Calculations on the gas-phase proton-transfer reaction AlH<sub>2</sub>(CH<sub>3</sub>) + H<sub>2</sub> → AlH<sub>3</sub> + CH<sub>4</sub> with ωB97X-D3(BJ) yield a distance between the newly bonded Al and H atoms in the first product of 1.59 Å, a Mayer bond order of the new Al-H bond in the first product of 0.95, a q_Al (Hirshfeld, product 1) of 0.49 e, a H–C internuclear separation for the new bond in the second-listed product of 1.10 Å and a Mayer bond order of the new H-C bond in the second product of 1.00.

Calculations on the gas-phase ligand exchange AlH2Cl + BH3 → AlH3 + BH2Cl with ωB97X-D3(BJ) yield a distance between the newly bonded Al and H atoms in the first product of 1.59 Å, a Mayer bond order of the new Al-H bond in the first product of 0.95 and a q_Al (Hirshfeld, product 1) of 0.49 e.